| compound | system | method | remark | QCC C_Q for In-115 [MHz] |
|---|---|---|---|---|
| amorphous indium gallium zinc oxide with an atomic ratio of In:Ga:Zn = 10:1:1 | In atom (bonded to 6 O; 3.23 Å from the defect) at an O vacancy with one H 3.6 Å away (charge -1; as H on metal; the missing O was bonded to 3 In and 1 Zn; the metals nearest to the vacant site are In at 1.7 Å, In at 2.0 Å, In at 2.3 Å, In at 3.5 Å and In at 3.9 Å) | LAK on r2SCAN geometries | such values missed their lab check, which had only other elements; a learned potential made the glass; it may ionize in a larger cell; metals trap two of the electrons, and in HSE06 such forms are almost never as stable as charge +1 | -179 |
| amorphous indium gallium zinc oxide with an atomic ratio of In:Ga:Zn = 3:1:1 | In atom (bonded to 5 O; to 6 O without the defect; 2.65 Å from the defect) at an O vacancy (charge +2; the missing O was bonded to 4 In; nearest metals In at 2.2 Å, In at 2.5 Å, In at 2.6 Å, In at 2.7 Å and In at 3.1 Å) | HSE06 on r2SCAN geometries | such values missed their lab check, which had only other elements; a learned potential made the glass; the sign means little, as η is near 1 | 214 |
| amorphous In-Zn-O with In:Zn = 2:1 | In atom (bonded to 4 O at 2.03 to 2.10 Å), defect-free quenched configuration #6 | HSE06 on r2SCAN geometries | such values missed their lab check, which had only other elements; a learned potential made the glass | 165 |
| amorphous indium gallium zinc oxide with an atomic ratio of In:Ga:Zn = 4:1:1 | In atom (bonded to 6 O; 3.75 Å from the defect) at interstitial H (charge -1; as H on metal; nearest metals In at 1.8 Å, In at 3.1 Å, In at 3.4 Å, In at 3.5 Å and In at 3.5 Å) | HSE06 on r2SCAN geometries | such values missed their lab check, which had only other elements; a learned potential made the glass; usually not the lowest form at this charge | -132 |